Simulation summary

In2 Mn1 Ru1 Sn2 (P42$_{1}$2, tetragonal) was studied in GGA-PBEsol, where its magnetic moment equals 0.50 μB per atom.